Q: What does DFT (r2SCAN) give for HfO2 (Pca2₁) doped with Si at 6.25% of the cation sublattice (one Hf30Si2O64 quasi-random supercell as a single-domain (001) film, equibiaxial strain of 0%, Voigt axes set with 1 on the long axis and 3 on the polarization vector counted from the fluorite structure) (remark: not checked against measurements)?
A: The piezoelectric coefficient e33 is -2.05 C/m², the piezoelectric coefficient e31 is -2.97 C/m², the piezoelectric coefficient e32 is -1.61 C/m², the piezoelectric coefficient e15 is -0.71 C/m² and the piezoelectric coefficient e24 is 0.60 C/m².

Task: estimate the hybrid DFT (HSE06) result for polar orthorhombic (space group No. 29) Hf0.5Zr0.5O2 co-substituted with Y (3.12% of cation sites) and Gd (3.12% of cation sites) plus compensating O-site vacancies (1.56% of O sites) (unstressed, one Hf15Zr15YGdO63 special quasi-random structure, single-domain, long axis labelled 1, positive 3 along the polarization relative to the fluorite parent phase) (remark: not checked against measurements).
Answer: piezoelectric coefficient e33 -1.25 C/m², piezoelectric coefficient e31 -1.64 C/m², piezoelectric coefficient e32 -1.52 C/m², piezoelectric coefficient e15 -0.27 C/m² and piezoelectric coefficient e24 0.55 C/m²